Computed values

## Al₂NiTa [I4̄m2, tetragonal]
PW91 results
N(E) within ~0.2 eV of EF: 0.785 states/eV per atom
average Fermi velocity: 3.223 10⁵ m/s

## CuNi [C2/m, monoclinic]
DFT-PBEsol results
N(E) within ~0.2 eV of EF: 1.056 states/eV per atom
average Fermi velocity: 2.424 10⁵ m/s
spin polarization ratio near the Fermi energy: -45.60 %
maximum spin magnetic moment on a single atom: 0.242 μ_B

## Fe₂AsCl [P4mm, tetragonal], two-dimensional structure, 1 layer thick
rev-vdW-DF2 results
N(E) within ~0.2 eV of EF: 0.467 states/eV per atom
spin polarization ratio near the Fermi energy: 36.65 %
maximum spin magnetic moment on a single atom: 2.290 μ_B

## IrCoAl2, (110) film, about 8 Å thick, with Ag for the outermost Al
PW91 results
N(E) within ~0.2 eV of EF: 0.977 states/eV per atom
spin polarization ratio near the Fermi energy: -36.36 %
maximum spin magnetic moment on a single atom: 1.387 μ_B

## Mo, slab cut parallel to the (111) plane, around 10 angstroms thick, outermost molybdenum swapped out for tungsten
DFT-r2SCAN results
N(E) within ~0.2 eV of EF: 0.626 states/eV per atom

## HfSeTe [P3m1, trigonal], two-dimensional structure, N = 5 layers
PBE+D3(BJ) results
N(E) within ~0.2 eV of EF: 0.212 states/eV per atom

## PtIrO₄(100) slab [P4̄2₁m, tetragonal], slab thickness = 6.9 Å
DFT-PBEsol results
N(E) within ~0.2 eV of EF: 0.817 states/eV per atom

## AlGaSr, slab cut parallel to the (112̄0) plane, around 11 angstroms thick, outermost aluminum swapped out for cadmium
DFT-PBE results
N(E) within ~0.2 eV of EF: 0.721 states/eV per atom

## RuMg₃C₄ [Immm, orthorhombic]
PW91 results
N(E) within ~0.2 eV of EF: 0.382 states/eV per atom

## Cr3Se4 [C2/m]
DFT-PBEsol results
N(E) within ~0.2 eV of EF: 0.406 states/eV per atom
spin polarization ratio near the Fermi energy: 17.13 %
maximum spin magnetic moment on a single atom: 2.929 μ_B
lab value: ordered moment = 4 μB (for Cr, 4.2 K, Cr I site)

## MoGeSi(110) slab [I4mm, tetragonal], slab thickness = 7.0 Å
DFT-PBE results
N(E) within ~0.2 eV of EF: 0.708 states/eV per atom

## NiMg₂(101) slab [I4/mcm, tetragonal], slab thickness = 9.9 Å
DFT (LDA) results
remark: doubtful
N(E) within ~0.2 eV of EF: 0.507 states/eV per atom

## Ru2Al3 [I4/mmm], (001) surface, 21.4 Å film
DFT (LDA) results
remark: doubtful
N(E) within ~0.2 eV of EF: 0.232 states/eV per atom

## GaV₃ [Cmmm, orthorhombic]
PW91 results
N(E) within ~0.2 eV of EF: 1.137 states/eV per atom
average Fermi velocity: 2.823 10⁵ m/s

## NbTaMo2 [Fm-3m], (110) surface, 4.5 Å film
DFT (LDA) results
N(E) within ~0.2 eV of EF: 1.416 states/eV per atom

## C49 TiSi2 [Cmcm], (110) surface, 10.3 Å film
DFT-PBE results
N(E) within ~0.2 eV of EF: 0.458 states/eV per atom

## Sn₂NiAg [P3̄m1, trigonal]
WC results
N(E) within ~0.2 eV of EF: 0.451 states/eV per atom
average Fermi velocity: 7.462 10⁵ m/s

## Ag
PBE+D3(BJ) results
N(E) within ~0.2 eV of EF: 0.263 states/eV per atom
average Fermi velocity: 14.29 10⁵ m/s

## V₂B₃ [Cmcm, orthorhombic]
DFT-r2SCAN results
N(E) within ~0.2 eV of EF: 0.383 states/eV per atom

## RuCoNiAl [F-43m], (110) surface, 4.1 Å film
DFT-r2SCAN results
N(E) within ~0.2 eV of EF: 0.861 states/eV per atom
spin polarization ratio near the Fermi energy: -41.47 %
maximum spin magnetic moment on a single atom: 1.807 μ_B

## RuMoP [P6̄2m, hexagonal]
r2SCAN+rVV10 results
N(E) within ~0.2 eV of EF: 0.936 states/eV per atom

## Cu(110) slab, slab thickness = 19.3 Å
PBE+D3 results
N(E) within ~0.2 eV of EF: 0.318 states/eV per atom

## ZrHfSe₂Te₂ [P2/m, monoclinic], two-dimensional structure, 1 layer thick
DFT-r2SCAN results
N(E) within ~0.2 eV of EF: 0.108 states/eV per atom

## Nb₃TaO₈(010) slab [Cmmm, orthorhombic], slab thickness = 10.4 Å
DFT-PBEsol results
N(E) within ~0.2 eV of EF: 0.449 states/eV per atom

## Cu3Sn, (0001) film, about 9 Å thick
DFT (LDA) results
N(E) within ~0.2 eV of EF: 0.277 states/eV per atom

## Au₂La, slab cut parallel to the (110) plane, around 8 angstroms thick, outermost gold swapped out for zinc
DFT-r2SCAN results
N(E) within ~0.2 eV of EF: 0.712 states/eV per atom

## AuPd(110) slab [Pm3̄m, cubic], slab thickness = 11.4 Å
rev-vdW-DF2 results
remark: doubtful
N(E) within ~0.2 eV of EF: 0.755 states/eV per atom

## fcc Ca(110) slab, slab thickness = 9.8 Å
DFT-PBE results
N(E) within ~0.2 eV of EF: 1.380 states/eV per atom

## MoPt2-type Pt₂V(001) slab, slab thickness = 16.9 Å
DFT-PBEsol results
N(E) within ~0.2 eV of EF: 1.046 states/eV per atom

## ZrHfSi₂ [Pmc2₁, orthorhombic]
DFT-r2SCAN results
N(E) within ~0.2 eV of EF: 0.217 states/eV per atom

## Hg₂Na(112̄0) slab [P6/mmm, hexagonal], slab thickness = 10.3 Å
DFT-PBE results
N(E) within ~0.2 eV of EF: 0.392 states/eV per atom

## Al₅Ag₂Ni(110) slab [Pmm2, orthorhombic], slab thickness = 9.3 Å
DFT-PBEsol results
N(E) within ~0.2 eV of EF: 0.337 states/eV per atom